Computed values

Crystal; Symmetry; Case; Theory; Remark; Result
ZrSi2; Cmcm; -; MACE-MPA-0 (machine-learned potential); -; lowest q = 0 optical phonon frequency ν_opt (minus sign if imaginary) 135.3 1/cm
NaLi2BiBr6; R3; -; HSE06 hybrid DFT; -; lowest q = 0 optical phonon frequency ν_opt (minus sign if imaginary) 42.79 1/cm
ordered In0.5Ga0.5Te; I4/mcm; ε_[100] = -1%, uniaxial; r2SCAN meta-GGA; doubtful: differences from other cells or methods may come from unequal k-meshes, smearings or other settings; lowest q = 0 optical phonon frequency ν_opt (minus sign if imaginary) -36.23 1/cm
V2Pd8NiRu; C2/m; ε_[010] = +0.8%, uniaxial; DFT (PBEsol); -; lowest q = 0 optical phonon frequency ν_opt (minus sign if imaginary) -58.41 1/cm
Li5VO5; C2/m; -; DFT (PBEsol); -; "lowest q = 0 optical phonon frequency ν_opt (minus sign if imaginary) -408.7 1/cm; one-third of the trace of the high-frequency dielectric tensor 5.254; n∞ (orientational average) 2.292"
TiMoS2Te2; P3m1; +1.5% [11-20]/[0001] shear strain; r2SCAN+D3(BJ); -; lowest q = 0 optical phonon frequency ν_opt (minus sign if imaginary) 23.80 1/cm
BaPdInAl; R3m; -; HSE06 hybrid DFT; -; lowest q = 0 optical phonon frequency ν_opt (minus sign if imaginary) 64.09 1/cm
La2ZrScGe2; Immm; at 4 GPa; DFT (PBEsol); -; lowest q = 0 optical phonon frequency ν_opt (minus sign if imaginary) 66.30 1/cm
WRuAg2; I-4m2; -; r2SCAN meta-GGA; -; lowest q = 0 optical phonon frequency ν_opt (minus sign if imaginary) 92.57 1/cm
thortveitite-type Sc2Ge2O7; -; +1.5% equibiaxial strain in (100), other strain components zero; MACE-MPA-0+D3(BJ) (machine-learned potential); -; lowest q = 0 optical phonon frequency ν_opt (minus sign if imaginary) -32.43 1/cm
AgCuCdSiTe4; I-4; -; r2SCAN meta-GGA; -; lowest q = 0 optical phonon frequency ν_opt (minus sign if imaginary) 34.95 1/cm
Au2Cu3; I4/mmm; pressure: 3 GPa; r2SCAN meta-GGA; -; lowest q = 0 optical phonon frequency ν_opt (minus sign if imaginary) 82.44 1/cm